Computed values

* amorphous InGaZnO4 (cooled at 270 K/ps), O atom (bonded to 2 Ga and 2 Zn; to 2 Ga and 1 Zn without the defect; 2.56 Å from the defect) at an O vacancy holding one H (charge -1; as H on metal; the missing O was bonded to 1 In and 2 Ga; nearest metals Ga at 1.7 Å, Ga at 1.8 Å, In at 2.5 Å, Ga at 3.4 Å and Zn at 3.4 Å): LAK on r2SCAN geometries (remark: such values missed their lab check; a learned potential made the glass; metals trap two of the electrons, and in HSE06 such forms are almost never as stable as charge +1; includes a lasting rearrangement of the glass) ¹⁷O quadrupole coupling constant (C_Q) 3.24 MHz